Calculated properties

Cr3BO6 (space group Pnma, No. 62) was studied in r2SCAN+U, where its principal component of the electric field gradient at the boron site equals -0.38 ×10²¹ V/m², its asymmetry parameter of the electric field gradient at B equals 0.08, its abs(CQ) for B equals 0.375 MHz and its highest pure quadrupole resonance frequency of boron equals 0.188 MHz. Within DFT (r2SCAN), Fe2SeS3 (space group Pm, No. 6) is found to have a principal component of the electric field gradient at the selenium site of 35.0 ×10²¹ V/m² and an asymmetry parameter of the electric field gradient at Se of 0.24. BaY2NiO5 (space group Immm, No. 71) was studied in r2SCAN+U, where its principal component of the electric field gradient at the barium site equals -10.8 ×10²¹ V/m², its asymmetry parameter of the electric field gradient at Ba equals 0.81, its abs(CQ) for Ba equals 61.9 MHz, its highest pure quadrupole resonance frequency of barium equals 34.2 MHz, its principal component of the electric field gradient at the yttrium site equals -6.72 ×10²¹ V/m² and its asymmetry parameter of the electric field gradient at Y equals 0.53. HfTiAu2 (space group P4mm, No. 99) was studied in DFT (r2SCAN), where its principal component of the electric field gradient at the hafnium site equals 8.27 ×10²¹ V/m², its asymmetry parameter of the electric field gradient at Hf equals 0.00, its abs(CQ) for Hf equals 674 MHz, its highest pure quadrupole resonance frequency of hafnium equals 144 MHz, its principal component of the electric field gradient at the titanium site equals 2.09 ×10²¹ V/m² and its asymmetry parameter of the electric field gradient at Ti equals 0.00.